Computed values

Q: What does HSE06 ΔSCF on r2SCAN+rVV10 geometries give for a C atom (in a molecule with no bond to the surface; bonded to 3 H and O; one of 3 alike) of intact adsorbed SiPh(OMe)3 on α-cristobalite SiO₂ (101) with silanol number αOH = 4.9 nm⁻² (single silanols) (coverage 0.61 per nm²) (remark: not checked against measurements)?
A: The carbon 1s core-level binding-energy shift relative to C bonded to 3 H and O in gaseous C6H5Si(OCH3)3 is 0.33 eV.

Task: estimate the ωB97M-V/SMD//B3LYP-D4 result for HF-induced splitting of AlCl₂(H₂O)-SbH₂ (AlSb model cluster) at its Al–Sb bond under aqueous conditions (3 further explicit waters, etchant at 1 mol/L, a path on which the metal first binds the new group) (remark: this method missed its lab check; includes the metal's uptake of water; the metal may hold too few waters).
Answer: G(reactant complex) − G(separated reactants) at 25 °C 2.2 kJ/mol, ΔG at 25 °C from the separated reactants to the first transition state (Al–F bond formation with hydrogen transfer) 22.5 kJ/mol, Gibbs free energy of the intermediate (bond intact, new non-water ligand on the metal) relative to the separated reactants at 25 °C -26.6 kJ/mol, ΔG_TS2 (Al-Sb breaking + 2 H transfers, T = 25 °C, relative to the free reactants) 13.0 kJ/mol and Gibbs free energy of the product complex relative to the separated reactants at 25 °C -119.1 kJ/mol

Q: What does r2SCAN give for an O atom (bonded to 2 Ga and 2 Zn; 2.65 Å from the defect) at interstitial H (charge -1; as H on metal; nearest metals Zn at 1.6 Å, Zn at 1.7 Å, Zn at 2.3 Å, Zn at 2.5 Å and Ga at 2.9 Å) in amorphous oxide of Ga and Zn in the atomic ratio 1:2 (remark: not checked against measurements; a learned potential made the glass; usually not the lowest form at this charge; without the cell's charged background, about 0.2 eV higher per unit of positive charge; with the core hole its sign may differ)?
A: The initial-state O 1s core-level shift (CLS) from the mean O binding energy in the defect-free film is -0.32 eV and the O 1s binding energy shift in the initial-state approximation, relative to the same atom without the defect is -0.13 eV.

Q: What does PW6B95-D3(BJ)//ωB97X-D3(BJ) give for the product complex of the gas-phase ligand exchange Rh(hfac)(CO)2 + AlCl3 → RhCl(CO)2 + Al(hfac)Cl2 (singlet; hfac: hexafluoroacetylacetonate) (remark: not checked against measurements)?
A: The ΔH(298 K) relative to separated reactants is -160.7 kJ/mol.

Q: What does optB88-vdW//rev-vdW-DF2 give for RhCl₃ adsorbate on RhSi(011) in the MnP structure type (axis setting b < a < c), Si-terminated and precovered with 7.6 Cl atoms per nm² (1.58 nm² cell) (remark: the same calculation in rev-vdW-DF2 missed its lab check on clean surfaces; the layer rearranges into a higher form than its reference, and a lower one may exist; an adsorbed state may be short-lived; it may split as it lands)?
A: The shift in adsorption energy vs. the clean surface (positive if weaker) is 2.28 eV.

Q: What does r2SCAN+rVV10 give for Sb_2/1T-PtSe₂ (monolayer) (lowest form found, unreacted with the surface) (remark: this method missed its lab check)?
A: The Eb/n relative to isolated gas-phase atoms (positive = bound) is 1.68 eV.

Q: What does transition-state theory on r2SCAN+rVV10 give for a single iron adatom at the B-type step edge, with its triangular microfacet, on iridium (111) (remark: this method missed its lab check on barriers)?
A: The Γ_edge per path for hops along the step foot at 25 °C is 60 s⁻¹, the Γ_edge per path for hops along the step foot at 100 °C is 8300 s⁻¹, the Γ_edge per path for hops along the step foot at 250 °C is 2.3e+06 s⁻¹ and the Γ_edge per path for hops along the step foot at 400 °C is 5.2e+07 s⁻¹.

Task: estimate the ωB97M-V//r2SCAN+rVV10 result for the ligand transfer F* + CH3COOH → CH3COO* + HF, which hands CH3COO to a top Hf atom (originally bonded to 5 F and 3 O) on fluorinated m-HfO₂(1̄11) with 18.3 F/nm² (1.31 nm² cell) (remark: not checked against measurements; other bonds change too; the starting site has a lower form; the surface is metastable, as it has a lower form).
Answer: energy change from the separated reactants to the products as adsorbed, desorption not included -0.65 eV

Task: estimate the DD-r2SCAN result for Na replacing Ga (NaGa) in beta-gallium sesquioxide (on the Ga site with 6 O neighbours at a mean 2.00 Å, net spin 1 μB at charge -1 and 0 μB at charge -2) (remark: the host also self-traps holes; such barriers missed their lab check, and real ones can be far lower).
Answer: Marcus barrier for hole capture in charge state -2 0.15 eV

Q: What does HSE06 give for an N atom (bonded to 1 P at 1.66 Å and 2 Si at 1.78 to 1.82 Å; bonded to the added P; 1.9 Å into the amorphous Si3N4 from the interface) at a Si dangling bond (backed by three N) with P in place of the Si (charge +1; spin moment 1 μB; 2.0 Å into the amorphous Si3N4 from the interface) in a stack of layer of SiO₂ on top of Si₃N₄ (remark: one small model of the interface)?
A: The ground-state IAO charge of N is -1.03 e.

Task: estimate the r2SCAN on r2SCAN+rVV10 geometries result for a surface Co atom (bonded to 9 Co, and to Cl of the adsorbate; 0.2 Å above the adsorbate-free surface's top heavy atom; one of 3 alike) beside intact adsorbed AlCl3 on clean (0001) surface of cobalt (coverage 1.19 per nm²) (remark: at best metastable, as a reacted form is lower).
Answer: ground-state Bader charge of Co 0.13 e, atoms-in-molecules (AIM) charge on Co with the core vacancy present and its charge counted 0.02 e, ground-state local spin moment of Co 1.87 Bohr magnetons and Co atomic spin moment (core-hole state) 0.53 Bohr magnetons

Q: What does optB88-vdW//rev-vdW-DF2 give for the reaction Rh(cod)(Cp)* → Rh(Cp)* + cod* on Rh(211) precovered with 1.1 (Cp) per nm² (1.78 nm² cell, cod: 1,5-cyclooctadiene) (remark: the same calculation in rev-vdW-DF2 missed its lab check on clean surfaces' barriers; DFT didn't follow the whole path)?
A: The Ea,app (from the gas-phase reactant) is -2.09 eV.

Task: estimate the r2SCAN result for the recoil ejection of WF from the surface of initially bare W(110), then modified (added F: 4.7 per nm²) (kick along the outward normal to the group WF as a whole with ligands that it shared with its neighbours, which has 10 W-W, 1 W-F and 1 F-W bonds to the surface and whose W lies 1.52 Å below the highest atom, 0.85 nm² cell at 0 K).
Answer: mean Bader charge ⟨q_F⟩ of its bonding partners before the recoil -0.71 e and mean Bader charge ⟨q_W⟩ of its bonding partners before the recoil 0.13 e

Q: What does HISS give for O_i near the SiO₂/4H-SiC(112̄0) interface (7.4 Å into the 4H-SiC from interface 2, bonded to 1 C + 2 Si at charge +2, bonded to 4 Si at charge -2) (remark: one site in one model; its depth differs with its charge; the same calculation in HSE06 missed its lab check)?
A: The effective Hubbard correlation energy U of the defect at charge -1 is -2.18 eV.

Task: estimate the DD-PBE0 on r2SCAN+rVV10 geometries result for perovskite SrZrO₃:Y,F (1 Y_Zr + 1 F_O per 8 f.u.) (lowest arrangement found, stress-free, space group P1) (remark: not checked against measurements).
Answer: calculated electronic band gap 5.73 eV

Q: What does HISS give for the Zr vacancy neighboring the O vacancy (VZr–VO) in hafnium zirconate in Pc (on the O site with 2 Hf + 2 Zr neighbours at a mean 2.19 Å, net spin 0 μB at charge +2 and 1 μB at charge +1, in a metastable form at charge +1) (remark: a lower electronic state was found; from an extrapolated curve; such values missed their lab check)?
A: The Franck–Condon energy EFC in final charge state +1, from the ground-state geometry of initial charge state +2 is 5.05 eV.

Q: What does r2SCAN ΔSCF on r2SCAN+rVV10 geometries give for a surface Zn atom (bonded to 2 F and O, and to F of the adsorbate; 1.1 Å below the adsorbate-free surface's top heavy atom) beside reacted WF6 (split into F5W (on O and Zn) and F (on Zn)) on fluorinated wurtzite ZnO(10-10), with 11.9 F per nm² (coverage 0.75 per nm²) (remark: its lab check passed, but had no case like this; the surface is metastable, as it has a lower form; other products may be lower)?
A: The Zn 2p3/2 core-level shift with respect to the substrate line is 0.42 eV, the Zn 2p3/2 initial-state shift vs. the substrate line is -0.48 eV and the Zn 2p3/2 XPS shift due to final-state effects, measured from the substrate's own peak is 0.90 eV.

Q: What does r2SCAN on r2SCAN+rVV10 geometries give for the reaction Al-O + NH3 → Al-NH2 + H-O of one molecule with one Al-O bond in amorphous Al3O3N (mean over 3 typical bonds) (remark: the same calculation in r2SCAN+rVV10 missed its lab check on reaction energies; a learned potential made the glass; the search is unsure in glasses with a metal; at some sites the attacked bond doesn't fully break; at some sites it includes a lasting rearrangement of the glass)?
A: The overall reaction energy from the free gas molecule and guest-free glass to the product (negative if downhill) is 2.62 eV.

Q: What does r2SCAN+rVV10 give for magnesium replacing aluminum paired with oxygen replacing nitrogen at the 180-degree domain wall on (101̄0) in wurtzite AlN (the zigzag inversion boundary IDB*, charge 0, defect at (0.333, 0.667, 0) and (-0.333, 0.333, 0) of the non-polar parent's cell, one defect per 185 Å² of wall, wall moving held flat) (remark: not checked against measurements)?
A: The overall migration barrier of the domain wall past the defect in the easier direction is 6.254 eV, the overall energy barrier for the domain wall to pass the defect, harder direction is 6.254 eV and the domain-wall motion barrier without the defect, for the same wall area is 6.034 eV.

Task: estimate the RPBE result for Ni_3/C54-TiSi₂(001) (bare) (lowest form found, including any reaction with the surface) (remark: the same calculation in r2SCAN+rVV10 missed its lab check; may include a change of the surface itself; it reacts with the surface, and a lower structure may well be missing; the thin slab distorts; the surface is metastable, as it has a lower form).
Answer: −E_form per atom of the adsorbed cluster, relative to isolated adatoms (positive = stable) 0.17 eV, formation energy per atom with respect to bulk metal -0.74 eV and Eb/n relative to isolated gas-phase atoms (positive = bound) 4.88 eV

Task: estimate the HSE06 result for the O vacancy neighboring N replacing O (VO–NO) in cubic yttrium sesquioxide (charge +2, spin 1/2, about C1 symmetry, nucleus: O with 4 Y at 2.24 to 2.34 Å, 3.23 Å from the atom with the most spin).
Answer: principal component of A(¹⁷O) with the smallest absolute value 0.00 MHz, principal component of A(¹⁷O) with the second-largest magnitude -0.07 MHz, principal component of A(¹⁷O) with the largest absolute value -5.00 MHz and core correction A1c to the ¹⁷O Fermi-contact hyperfine coupling 1.22 MHz

Q: What does PBEsol give for rock salt Zn0.67Mg0.33O with Ca on 4.17% of the cation sites (stress-free, one quasi-random Zn30Mg16Ca2O48 cell) (remark: the same calculation in r2SCAN+rVV10 missed its lab check)?
A: The energy difference from the wurtzite phase, E − E_wurtzite is 54.7 meV per formula unit.

Task: estimate the r2SCAN+rVV10 result for the reaction Mg(C5H5)2(g) + H* → MgC5H5* + C5H6(g) (exchange with a surface group; the molecule's C atom bonds to the surface group's H atom, and the rest of the molecule stays on the surface) at a surface N adatom on H-covered AlN(0001)-2×2 with N adatoms (1.00 nm² cell) (remark: not checked against measurements; a higher saddle may lie on the way; the saddle covers only a later part of the step; the saddle covers only part of the step).
Answer: reverse activation barrier measured from the adsorbed final state 0.57 eV

Task: estimate the PBE0-D4//rev-vdW-DF2 result for solid Cr(tBu-amd)2(C4H6N3) (C4H6N3 has SMILES Cc1n[n-]c(C)n1) (molecular crystal, space group C2/c, 2 formula units per primitive cell) (remark: the same calculation in rev-vdW-DF2 missed its lab check on differences between like compounds; melting and decomposition are ignored; this method overstates metal-organics' vapor pressures, on average over tenfold).
Answer: log10 vapour pressure (Pa) at 25 °C -2.3, log10 vapour pressure (Pa) at 150 °C 3.8, log10 vapour pressure (Pa) at 200 °C 5.3, log10 vapour pressure (Pa) at 250 °C 6.5 and temperature at which the vapour pressure of the solid reaches 1 Torr 380 K

Q: What does HSE06 on r2SCAN geometries give for an In atom (bonded to 6 O at 2.09 to 2.35 Å) in amorphous In-Ga-Zn-O (In:Ga:Zn = 10:1:1) (defect-free, quenched sample 6) (remark: such values missed their lab check, which had only other elements; a learned potential made the glass)?
A: The ¹¹⁵In NMR quadrupolar coupling parameter C_Q is -187 MHz.

Task: estimate the r2SCAN result for Ti at the coincidence interface of Mo(110) with Ti(0001) (one solute atom per 1.05 nm², matched at 15:14 surface cells, rotated by 0.4°, Ti strained by 1.4% and -0.6%) (remark: this method missed its lab check; an idealized interface, with no sites tried inside the Ti; the partner has distorted; a lower, rearranged form isn't counted; the host has moments that may be an artifact).
Answer: ΔW_sep per solute atom (Rice-Wang), solute on the Mo fracture surface, negative for embrittlement -0.26 eV and Δ(2γ_int), solute on the Mo fracture surface -0.04 J m⁻²

Q: What does HSE06 give for Be replacing Si neighboring Be replacing Si (BeSi–BeSi) in 4H-carborundum (in its lowest form at each charge) (remark: the pair may not be bound; not checked against measurements)?
A: The change in charged-state formation energy at EF = VBM, q = -2, hydrostatic ΔV/V = -1.5% is -20 meV, the change in charged-state formation energy at EF = VBM, q = -2, hydrostatic ΔV/V = +1.5% is 8 meV, the change in defect formation energy at -2% biaxial strain in the (001) plane for charge state -2, with the Fermi level at the VBM is -356 meV, the change in defect formation energy at +2% biaxial strain in the (001) plane for charge state -2, with the Fermi level at the VBM is -155 meV, the E_form(ε = -1%) − E_form(ε = 0), uniaxial σ ∥ [100], q = -2, EF = EV, lowest-energy orientation is -238 meV and the E_form(ε = +1%) − E_form(ε = 0), uniaxial σ ∥ [100], q = -2, EF = EV, lowest-energy orientation is -106 meV.

Q: What does TASK on r2SCAN geometries give for cubic SrTiO₃ (Pm-3m) containing 6.2×10²⁰ cm⁻³ substitutional H on O sites (1.23% site fraction) (periodic array of neutral dopants, at the undoped r2SCAN lattice, no spin-orbit coupling) (remark: not checked against measurements)?
A: The shift of the valence band maximum on doping, referenced to the host atomic cores is -0.048 eV, the retained spectral weight at the valence band maximum (VBM) is 96 %, the H character of the VBM is 0.0 %, the change in CBM energy due to doping, with the host atom cores as reference is 0.053 eV, the CBM spectral weight is 99 % and the atom-projected weight of H at the conduction band edge EC is 0.0 %.

Q: What does r2SCAN+rVV10//rev-vdW-DF2 give for COH(a) → CO(a) + H(a) on RuAl(110)-Al/Ru (remark: the same calculation in rev-vdW-DF2 missed its lab check; the slab's lower magnetic state isn't used)?
A: The forward barrier Ea,fwd, referenced to the adsorbed reactant is 0.95 eV.

Q: What does HSE06 on r2SCAN geometries give for a Zn atom (bonded to 4 O; 3.39 Å from the defect) at an O vacancy with one H 2.2 Å away (charge -1; as H on metal; the missing O was bonded to 1 In, 1 Ga and 2 Zn; the metals nearest to the vacant site are Ga at 1.7 Å, Zn at 1.8 Å, Zn at 2.3 Å, In at 2.4 Å and Zn at 2.9 Å) in a-InGaZnO₄ (cooling rate 3 K/ps) (remark: such values missed their lab check; a learned potential made the glass; metals trap two of the electrons, and in HSE06 such forms are almost never as stable as charge +1)?
A: The ⁶⁷Zn quadrupole coupling constant (C_Q) is -25.8 MHz.

Q: What does HSE06 on r2SCAN+rVV10 geometries give for Dy-doped rocksalt GaN with 4.17% of the cation sites substituted (stress-free, one quasi-random Ga46Dy2N48 cell) (remark: not checked against measurements; 4f levels left out)?
A: The valence-band maximum relative to that of the wurtzite phase, aligned at the anions is 0.28 eV and the ΔCBM vs. wurtzite, anion alignment is -1.22 eV.

Task: estimate the r2SCAN on HSE06 geometries result for Ag on Ti's site in tetragonal SrTiO3 in I4/mcm (charge -1, spin 1, about C1 symmetry, nucleus: O with 2 Ti at 1.93 to 1.98 Å and 2 Sr at 2.61 to 2.67 Å, 5.85 Å from the atom with the most spin, mean of 2 alike) (remark: some of the distortion may be the host's own).
Answer: e²qQ/h for ¹⁷O -0.92 MHz and spin density integrated over the atom's Voronoi cell 0.014 electrons